Computed values

Within ωB97M-V//ωB97X-D3(BJ), the gas-phase ion-pair formation e⁻ + Mg(OH)(Me-amd) → Mg(Me-amd)⁺ + OH⁻ + e⁻ (Me-amd: N,N'-dimethylacetamidinato) (remark: not checked against measurements) is found to have a thermochemical onset at 0 K of 8.93 eV.
The reaction O-Ti(C5Me5)(OMe)2* + H2O → O-Ti(C5Me5)(OH)(OMe)* + MeOH (co-reactant's ligand exchange; following O-H* + Ti(C5Me5)(OMe)3 → O-Ti(C5Me5)(OMe)2* + MeOH; the grafted Ti is bonded to one O of the surface) on hydroxylated anatase TiO₂(001) (4.7 terminal OH nm⁻²) (1.28 nm² cell) was studied in rev-vdW-DF2//r2SCAN+rVV10 (remark: r2SCAN+rVV10 missed its lab check on barriers), where its transition-state energy relative to the adsorbed state equals 0.88 eV, its ΔETS with reactants at infinite separation as reference equals 0.15 eV, its backward barrier from the adsorbed products equals 0.21 eV and its overall energy barrier including desorption (largest rise from any state to a later one) equals 0.88 eV.